Task: estimate the DFT-r2SCAN result for monoclinic WMo$_{2}$Te$_{2}$O$_{15}$ in Cc, No. 9.
Answer: magnetic moment per atom 0.00 Bohr magnetons per atom

Task: estimate the DFT-r2SCAN result for SrIn in Pm-3m.
Answer: smallest eigenvalue of the plasma frequency tensor 5.68 eV, solar absorptance α$_{s}$ (flat surface) 33 %, plasmonic quality factor −ε$_{1}$/ε$_{2}$ at 633 nm 0.95, reflectance at 633 nm 65 % and luminous transmittance T$_{lum}$ at a film thickness of 10 nm 38 %

Task: estimate the r2SCAN+rVV10 result for Zr5InSb2 in I4/mcm.
Answer: highest plasma frequency ω$_{p}$ in any direction 3.85 eV and plasma frequency ratio (largest/intermediate) 2.3

Task: estimate the r2SCAN+rVV10 result for rhombohedral TlAuI$_{2}$ in R$\bar{3}$m, No. 166.
Answer: heat of formation -0.28 eV/atom

Task: estimate the DFT-r2SCAN result for orthorhombic HfNiGe in Pnma, No. 62 (ISPIN = 1).
Answer: crystallographic density D$_{x}$ 11.33 g cm⁻³, cohesive energy (E$_{coh}$) 5.73 eV/atom and D(E$_{F}$) 0.123 per eV per atom

Q: What does DFT-r2SCAN give for Li2Ag2Al in R-3m?
A: The crystallographic density D$_{x}$ is 5.43 g cm⁻³, the decomposition energy ΔE$_{d}$ (compound minus competing phases) is 10 meV/atom, the cohesive energy (E$_{coh}$) is 2.70 eV/atom and the D(E$_{F}$) is 0.34 per eV per atom.

Task: estimate the r2SCAN+rVV10 result for trigonal Ge$_{2}$(BO$_{3}$)I in P321, No. 150.
Answer: ω$_{max}$(Γ) without LO-TO splitting 1213 1/cm, Raman shift of the strongest line from 120 to 400 cm⁻¹ 140 1/cm, Raman efficiency of the most intense line between 120 and 400 cm⁻¹ 2230.2 10⁻⁹ per cm and steradian, Raman efficiency summed over all non-longitudinal modes between 120 and 400 cm⁻¹ 2989.2 10⁻⁹ per cm and steradian and Raman area ratio A$_{peak}$/A$_{total}$ (strongest peak within 120–400 cm⁻¹ over full spectrum) 71 %

Q: What does PBE, from the optical spectrum give for trigonal MgPt$_{2}$Al$_{2}$ in P$\bar{3}$m1, No. 164 (wavelength: 633, thickness: 10)?
A: The conduction-electron plasma energy is 6.23 eV.